We ran PET-OMat-S (machine-learned potential) on MoNb4Ta3 (space group Im-3m, cubic) and found that its isotropic shear modulus μ (Hill approximation) is 19.36 GPa, its Young's modulus E in the Hill approximation is 56.12 GPa, its elastic stiffness coefficient c11 is 243.7 GPa, its elastic stiffness coefficient c12 is 155.7 GPa, its elastic stiffness coefficient c44 is 10.34 GPa and its highest zone-center phonon frequency of the computed cell is 205.9 cm-1.
We ran PET-MAD-S 1.6 (machine-learned potential) on Al2Ga2La3 (space group Immm, orthorhombic) and found that its isotropic shear modulus μ (Hill approximation) is 22.94 GPa, its Young's modulus E in the Hill approximation is 59.52 GPa, its highest zone-center phonon frequency of the computed cell is 264.2 cm-1, its alloy formation enthalpy from the Immm parent compounds La3Ga4 and La3Al4 is 3.468 meV per atom, its Poisson's ratio ν_H in the Hill approximation is 0.297 and its longitudinal acoustic velocity (polycrystalline average) is 3.822 km s⁻¹.
We ran SevenNet-l3i5 (machine-learned potential) on Sc3In3Sb2Te4 (space group P-1) and found that its isotropic shear modulus μ (Hill approximation) is 15.34 GPa, its Young's modulus E in the Hill approximation is 39.92 GPa, its highest zone-center phonon frequency of the computed cell is 175.1 cm-1, its Poisson's ratio ν_H in the Hill approximation is 0.301, its longitudinal acoustic velocity (polycrystalline average) is 3.030 km s⁻¹ and its transverse sound velocity v_t of the polycrystalline aggregate is 1.617 km s⁻¹.
We ran HSE on Ag3CsP2Rb2 (space group R-3m, rhombohedral) and found that its isotropic shear modulus μ (Hill approximation) is 10.15 GPa, its Young's modulus E in the Hill approximation is 26.48 GPa, its elastic stiffness coefficient c11 is 35.04 GPa, its elastic stiffness coefficient c12 is 11.55 GPa, its elastic stiffness coefficient c13 is 17.48 GPa and its elastic stiffness coefficient c33 is 43.32 GPa.
We ran MACE-MPA-0 (machine-learned potential) on Al7Ga5 (space group C2/m, monoclinic) and found that its isotropic shear modulus μ (Hill approximation) is 12.64 GPa, its Young's modulus E in the Hill approximation is 35.71 GPa, its Poisson's ratio ν_H in the Hill approximation is 0.413, its longitudinal acoustic velocity (polycrystalline average) is 4.434 km s⁻¹, its transverse sound velocity v_t of the polycrystalline aggregate is 1.709 km s⁻¹ and its Debye temperature from elastic constants is 223.6 K.
When Ge4Lu3Sc (space group Cm, monoclinic) is calculated with PET-OMat-S (machine-learned potential), the isotropic shear modulus μ (Hill approximation) is 52.35 GPa, the Young's modulus E in the Hill approximation is 129.8 GPa, the highest zone-center phonon frequency of the computed cell is 221.8 cm-1, the alloy formation enthalpy from the Cmcm parent compounds ScGe and LuGe is 8.672 meV per atom, the Poisson's ratio ν_H in the Hill approximation is 0.240 and the longitudinal acoustic velocity (polycrystalline average) is 4.237 km s⁻¹.
When Sr3PbGe2Se8 (space group C2) is calculated with PET-OMAD-S (machine-learned potential), the isotropic shear modulus μ (Hill approximation) is 14.84 GPa, the Young's modulus E in the Hill approximation is 38.31 GPa, the highest zone-center phonon frequency of the computed cell is 273.6 cm-1, the alloy formation enthalpy from the Ama2 parent compounds Sr2GeSe4 and Pb2GeSe4 is -0.748 meV per atom, the Poisson's ratio ν_H in the Hill approximation is 0.291 and the longitudinal acoustic velocity (polycrystalline average) is 3.078 km s⁻¹.
We ran optPBE-vdW on AlMnSi (space group I4mm, tetragonal) and found that its isotropic shear modulus μ (Hill approximation) is 129.3 GPa, its Young's modulus E in the Hill approximation is 306.9 GPa, its elastic stiffness coefficient c11 is 298.4 GPa, its elastic stiffness coefficient c12 is 93.17 GPa and its elastic stiffness coefficient c13 is 105.3 GPa.
We ran PET-OMat-S (machine-learned potential) on Cu2InAlSe4 (space group I-42m) and found that its isotropic shear modulus μ (Hill approximation) is 23.75 GPa, its Young's modulus E in the Hill approximation is 62.79 GPa, its elastic stiffness coefficient c11 is 78.41 GPa, its elastic stiffness coefficient c12 is 51.02 GPa, its elastic stiffness coefficient c13 is 48.17 GPa and its elastic stiffness coefficient c33 is 77.01 GPa.
When Li4SSe5Si2 (space group Cm, monoclinic) is calculated with r²SCAN, the isotropic shear modulus μ (Hill approximation) is 14.83 GPa, the Young's modulus E in the Hill approximation is 38.75 GPa, the highest zone-center phonon frequency of the computed cell is 478.9 cm-1, the alloy formation enthalpy from the Cmc21 parent compounds Li2SiS3 and Li2SiSe3 is 6.364 meV per atom, the Poisson's ratio ν_H in the Hill approximation is 0.307 and the longitudinal acoustic velocity (polycrystalline average) is 4.119 km s⁻¹.
We ran SevenNet-l3i5 (machine-learned potential) on CuIrTi4 (space group P4/mmm, tetragonal) and found that its isotropic shear modulus μ (Hill approximation) is 38.54 GPa, its Young's modulus E in the Hill approximation is 105.9 GPa, its elastic stiffness coefficient c11 is 201.5 GPa, its elastic stiffness coefficient c12 is 154.4 GPa, its elastic stiffness coefficient c13 is 125.5 GPa and its elastic stiffness coefficient c33 is 132.6 GPa.
When AgGaSe3Zn (space group P1, triclinic) is calculated with r²SCAN, the isotropic shear modulus μ (Hill approximation) is 21.77 GPa, the Young's modulus E in the Hill approximation is 58.23 GPa, the Poisson's ratio ν_H in the Hill approximation is 0.338, the longitudinal acoustic velocity (polycrystalline average) is 4.020 km s⁻¹, the transverse sound velocity v_t of the polycrystalline aggregate is 1.990 km s⁻¹ and the Debye temperature from elastic constants is 230.0 K.
When Cl4Na2Sn (space group Cmmm, orthorhombic) is calculated with GGA-PBEsol, the isotropic shear modulus μ (Hill approximation) is 8.63 GPa, the Young's modulus E in the Hill approximation is 21.75 GPa, the Poisson's ratio ν_H in the Hill approximation is 0.260, the longitudinal acoustic velocity (polycrystalline average) is 3.114 km s⁻¹, the transverse sound velocity v_t of the polycrystalline aggregate is 1.774 km s⁻¹ and the Debye temperature from elastic constants is 196.9 K.
When AgSScSe2Sr (space group Cmcm, orthorhombic) is calculated with PET-OMat-S (machine-learned potential), the isotropic shear modulus μ (Hill approximation) is 26.63 GPa, the Young's modulus E in the Hill approximation is 68.10 GPa, the Poisson's ratio ν_H in the Hill approximation is 0.279, the longitudinal acoustic velocity (polycrystalline average) is 4.122 km s⁻¹, the transverse sound velocity v_t of the polycrystalline aggregate is 2.284 km s⁻¹ and the Debye temperature from elastic constants is 265.1 K.
When Ti4CN2 (space group P1) is calculated with PET-OMAD-S (machine-learned potential), the isotropic shear modulus μ (Hill approximation) is 130.6 GPa, the Young's modulus E in the Hill approximation is 325.2 GPa, the highest zone-center phonon frequency of the computed cell is 731.8 cm-1, the Poisson's ratio ν_H in the Hill approximation is 0.245, the longitudinal acoustic velocity (polycrystalline average) is 8.684 km s⁻¹ and the transverse sound velocity v_t of the polycrystalline aggregate is 5.047 km s⁻¹.
When Li4NpO5 (space group I4/m, tetragonal) is calculated with r²SCAN, the isotropic shear modulus μ (Hill approximation) is 59.26 GPa, the Young's modulus E in the Hill approximation is 146.0 GPa, the elastic stiffness coefficient c11 is 152.2 GPa, the elastic stiffness coefficient c12 is 46.94 GPa, the elastic stiffness coefficient c13 is 56.93 GPa and the elastic stiffness coefficient c33 is 198.5 GPa.
When Ag2Pt4S3Se3 (space group P3m1, trigonal) is calculated with SOGGA, the isotropic shear modulus μ (Hill approximation) is 24.16 GPa, the Young's modulus E in the Hill approximation is 65.36 GPa, the highest zone-center phonon frequency of the computed cell is 343.4 cm-1, the alloy formation enthalpy from the P-3m1 parent compounds Pt2AgSe3 and Pt2AgS3 is 7.752 meV per atom, the Poisson's ratio ν_H in the Hill approximation is 0.353 and the longitudinal acoustic velocity (polycrystalline average) is 3.274 km s⁻¹.
When AlF6Ir (space group R-3, rhombohedral) is calculated with PET-MAD-S 1.6 (machine-learned potential), the isotropic shear modulus μ (Hill approximation) is 43.85 GPa, the Young's modulus E in the Hill approximation is 102.5 GPa, the elastic stiffness coefficient c11 is 99.61 GPa, the elastic stiffness coefficient c12 is -3.20 GPa, the elastic stiffness coefficient c13 is 45.23 GPa and the elastic stiffness coefficient c33 is 122.6 GPa.
We ran MACE-MPA-0 (machine-learned potential) on LiCrCoIO6 (space group R3) (remark: doubtful: it relaxed to a cell whose proportions differ from the given one's by over 8%) and found that its isotropic shear modulus μ (Hill approximation) is 36.43 GPa, its Young's modulus E in the Hill approximation is 95.94 GPa, its elastic stiffness coefficient c11 is 195.1 GPa, its elastic stiffness coefficient c12 is 73.02 GPa, its elastic stiffness coefficient c13 is 42.46 GPa and its elastic stiffness coefficient c33 is 115.9 GPa.
When Pu2TaRh9 (space group P-3m1) is calculated with r²SCAN, the isotropic shear modulus μ (Hill approximation) is 98.88 GPa, the Young's modulus E in the Hill approximation is 260.5 GPa, the highest zone-center phonon frequency of the computed cell is 219.4 cm-1, the Poisson's ratio ν_H in the Hill approximation is 0.317, the longitudinal acoustic velocity (polycrystalline average) is 5.048 km s⁻¹ and the transverse sound velocity v_t of the polycrystalline aggregate is 2.611 km s⁻¹.
When Pb7S5Se2 (space group P-1, triclinic) is calculated with GGA-PBEsol (remark: doubtful: it relaxed to a cell whose proportions differ from the given one's by over 8%), the isotropic shear modulus μ (Hill approximation) is 31.77 GPa, the Young's modulus E in the Hill approximation is 80.58 GPa, the Poisson's ratio ν_H in the Hill approximation is 0.268, the longitudinal acoustic velocity (polycrystalline average) is 3.557 km s⁻¹ and the transverse sound velocity v_t of the polycrystalline aggregate is 2.002 km s⁻¹.
We ran MACE-MPA-0 (machine-learned potential) on GaInNi4Zr2 (space group P-3m1, trigonal) and found that its isotropic shear modulus μ (Hill approximation) is 62.74 GPa, its Young's modulus E in the Hill approximation is 164.8 GPa, its elastic stiffness coefficient c11 is 233.6 GPa, its elastic stiffness coefficient c12 is 113.1 GPa, its elastic stiffness coefficient c13 is 97.37 GPa and its elastic stiffness coefficient c33 is 240.3 GPa.
We ran PET-OMat-S (machine-learned potential) on CaPPt (space group P213, cubic) and found that its isotropic shear modulus μ (Hill approximation) is 26.74 GPa, its Young's modulus E in the Hill approximation is 73.15 GPa, its elastic stiffness coefficient c11 is 117.4 GPa, its elastic stiffness coefficient c12 is 79.37 GPa, its elastic stiffness coefficient c44 is 33.60 GPa and its Poisson's ratio ν_H in the Hill approximation is 0.368.
When ISe12Ta3 (space group P4/mnc, tetragonal) is calculated with PET-OMat-S (machine-learned potential), the isotropic shear modulus μ (Hill approximation) is 6.17 GPa, the Young's modulus E in the Hill approximation is 16.09 GPa, the elastic stiffness coefficient c11 is 15.57 GPa, the elastic stiffness coefficient c12 is 8.32 GPa, the elastic stiffness coefficient c13 is 3.86 GPa and the elastic stiffness coefficient c33 is 81.81 GPa.